Computed values

Calculations on NbZr2C (space group Cmcm) with HSE yield a DOS within ~0.2 eV of EF of 0.680 states/eV per atom.

Calculations on HfTa2O4 (space group I41/amd) with GGA-PBEsol yield an average volume per atom of 11 Å3/atom.

Calculations on Ca3SSe2 (space group P-3m1) (under 2 GPa) with HSE yield a calculated minimum vertical band gap of 3.949 eV.

With GGA-PBEsol, we obtain for InGa3AlSb5 (space group R3m) (+2% biaxial strain in the (0001) plane) an average volume per atom of 31 Å3/atom.

With r²SCAN, we obtain for TiNiGa (space group I4mm) (remark: without LO-TO splitting) a highest-frequency Γ mode without LO–TO splitting of 265 1/cm.

Calculations on Zr2MoAu (space group Fm-3m) with GGA-PBEsol yield an elastic Debye temperature θD of 281.4 K.

With PET-OMat-S (machine-learned potential), we obtain for NiCdGa (space group Amm2) a bulk modulus B of 86 GPa.

With r²SCAN, we obtain for MnNiGa (space group P63/mmc) an enthalpy of formation of -0.4 eV per atom.